Computed values

amorphous InGaZnO4 bearing 6.9 OH groups per square nanometer, Sn atom (in C2H7OSn; bonded to O and 2 C, and to O of the surface) of the adsorbed product of the step O-SnMe3* + H2O → O-SnMe2(OH)* + CH4 (earlier: SnMe4 binds at O-H and loses Me as CH4), coverage 0.86 per nm² / HSE06 ΔSCF on r2SCAN+rVV10 geometries (remark: not checked against measurements; one small patch, and a learned potential made the glass; the surface is metastable, as it has a lower form; the product may have lower forms) / core-level Sn 3d5/2 binding-energy shift (relative to Sn bonded to 4 C in gaseous SnMe4) 0.65 eV